Compound  Symmetry  Method  Remark  Result
Co2NBr  P3m1  DFT-PBE  doubtful  density of states within about 0.2 eV of the Fermi energy 0.866 states/eV per atom; mean carrier speed at the Fermi energy 1.769 10⁵ m/s; electron spin polarization in an energy window around E$_F$ -8.07 %; highest spin magnetic moment among all atomic sites 1.653 μB
cubic Ta$_2$LaCaO$_6$  Fm$\bar{3}$m, no. 225  DFT-PBE  -  density of states within about 0.2 eV of the Fermi energy 0.346 states/eV per atom